First-principles data

## In<sub>2</sub>Al<sub>5</sub>As<sub>6</sub>Bi [R3m]
r2SCAN results
density of states within about 0.4 eV of the Fermi level: 0.105 states/eV per atom

## La6AsP3Se2 [C2], +2.4% biaxial strain in the (100) plane, other dimensions held
rev-vdW-DF2 results
density of states within about 0.4 eV of the Fermi level: 0.386 states/eV per atom

## Ti4Ru4C3N [I4mm]
BEEF-vdW results
density of states within about 0.4 eV of the Fermi level: 0.576 states/eV per atom

## VNi intermetallic [P2/m]
PBEsol results
remark: doubtful: the cells may differ in a second way, such as a distortion that only some of them made, so their differences needn't come from the stated change
density of states within about 0.4 eV of the Fermi level: 1.045 states/eV per atom
highest zone-centre vibration of the computed cell: 302.1 cm⁻¹

## ordered Sr<sub>0.5</sub>Ca<sub>0.5</sub>Sb<sub>2</sub> [P-1], (001) in-plane biaxial strain of +1%
mBEEF results
remark: doubtful
density of states within about 0.4 eV of the Fermi level: 0.249 states/eV per atom

## V<sub>2</sub>MoZn intermetallic [Immm]
BEEF-vdW results
density of states within about 0.4 eV of the Fermi level: 1.032 states/eV per atom

## SrNiAuZn<sub>2</sub> intermetallic [Cmcm]
PBEsol results
density of states within about 0.4 eV of the Fermi level: 0.515 states/eV per atom
shear modulus (Hill average): 21.31 GPa
Young's modulus (Hill average): 58.73 GPa
highest zone-centre vibration of the computed cell: 227.3 cm⁻¹
Poisson's ratio (Hill average): 0.378
longitudinal speed of sound in a polycrystal: 3.608 km/s

## V3In [P4/mmm]
PBEsol results
density of states within about 0.4 eV of the Fermi level: 0.793 states/eV per atom
highest zone-centre vibration of the computed cell: 302.0 cm⁻¹

## HgAu<sub>5</sub>Cu<sub>2</sub> intermetallic [I4/mmm]
PBEsol results
density of states within about 0.4 eV of the Fermi level: 0.295 states/eV per atom
highest zone-centre vibration of the computed cell: 183.4 cm⁻¹

## Sc<sub>6</sub>Bi<sub>2</sub>SbS<sub>3</sub> [C2/m], uniaxial strain ε = +1.6% along [010]
LDA (VWN) results
density of states within about 0.4 eV of the Fermi level: 0.521 states/eV per atom

## Ni<sub>4</sub>Mg<sub>3</sub>In<sub>5</sub> intermetallic [P-43m], in the Pt<sub>4</sub>Mg<sub>3</sub>In<sub>5</sub> lattice
PBEsol results
density of states within about 0.4 eV of the Fermi level: 0.583 states/eV per atom

## Mg2CdSc6Zn3 [Cmmm]
MGGAC results
density of states within about 0.4 eV of the Fermi level: 0.733 states/eV per atom

## Au4InPd7 [P-43m]
rSCAN results
density of states within about 0.4 eV of the Fermi level: 1.095 states/eV per atom

## TaNb<sub>5</sub>Mo<sub>4</sub>Rh<sub>2</sub> intermetallic [I4/mmm]
r2SCAN+SOC results
density of states within about 0.4 eV of the Fermi level: 0.662 states/eV per atom
energy of mixing from Ta3Mo2Rh and Nb3Mo2Rh in the P4/mmm structure: 1.628 meV/atom

## Cr<sub>4</sub>Ni intermetallic [Fmmm]
HSEsol results
density of states within about 0.4 eV of the Fermi level: 0.570 states/eV per atom

## HfTi<sub>5</sub>Mo<sub>2</sub>Ga<sub>4</sub> intermetallic [C2/m], (001) in-plane biaxial strain of +1.6%
optB88-vdW results
density of states within about 0.4 eV of the Fermi level: 0.651 states/eV per atom

## calcium copper oxide (Ca<sub>3</sub>Cu<sub>2</sub>O<sub>5</sub>) [Immm]
HSE06 results
density of states within about 0.4 eV of the Fermi level: 0.153 states/eV per atom

## AuMg<sub>3</sub>Zn<sub>2</sub> intermetallic [Amm2]
SOGGA results
density of states within about 0.4 eV of the Fermi level: 0.244 states/eV per atom

## Ca<sub>6</sub>Pd<sub>2</sub>SbAu<sub>3</sub> [Immm]
HSE06 results
density of states within about 0.4 eV of the Fermi level: 0.352 states/eV per atom
shear modulus (Hill average): 20.41 GPa
Young's modulus (Hill average): 53.60 GPa
highest zone-centre vibration of the computed cell: 209.8 cm⁻¹
energy of mixing from Ca2PdAu and Ca2SbAu in the Fm-3m structure: 22.58 meV/atom
Poisson's ratio (Hill average): 0.313

## Ba<sub>2</sub>Y<sub>2</sub>Zn<sub>3</sub>Ag<sub>5</sub> intermetallic [P1]
HSE06 results
density of states within about 0.4 eV of the Fermi level: 0.577 states/eV per atom
energy of mixing from BaYZn4 and BaYAg4 in the Immm structure: -8.244 meV/atom

## TiMo<sub>3</sub>S<sub>5</sub>Te<sub>3</sub> [P3m1]
HSEsol+SOC results
density of states within about 0.4 eV of the Fermi level: 0.164 states/eV per atom

## W<sub>3</sub>RuCN [C2]
HSE06 results
density of states within about 0.4 eV of the Fermi level: 0.376 states/eV per atom

## Sc<sub>2</sub>CoPt<sub>3</sub>Ag<sub>2</sub> intermetallic [Fmmm]
PBEsol results
density of states within about 0.4 eV of the Fermi level: 0.533 states/eV per atom
spin polarisation near the Fermi level: -59.69 %
shear modulus (Hill average): 80.67 GPa
Young's modulus (Hill average): 209.5 GPa
highest zone-centre vibration of the computed cell: 251.2 cm⁻¹
largest spin moment on one atom: 0.762 μB

## Re4S5Se3 [P3m1]
HSE06+D3(BJ) results
density of states within about 0.4 eV of the Fermi level: 0.574 states/eV per atom